Formula, Case, Method, Remark, Result
regular Si-Si bond with added H near the interface of SiO2 on Si(001), 0.2 Å into the a-SiO2 from interface 2, HISS, one site in one model; a metastable level in HSE06; the passivant doesn't stay bonded at the defect; the defect moves or rebonds away from this site; the same calculation in HSE06 missed its lab check, defect level (+1/0) above EV of silicon 0.93 eV; defect level (0/-1) above EV of silicon 1.22 eV
O vacancy near the interface of La-doped HfO2/SiO2 on Si(001), "0.2 Å into the amorphous HfO2 from interface 2, the first interface of SiO2 with HfO2", HISS, one site in one model; a metastable level in HSE06; the same calculation in HSE06 missed its lab check, defect level (+1/0) above EV of silicon 1.11 eV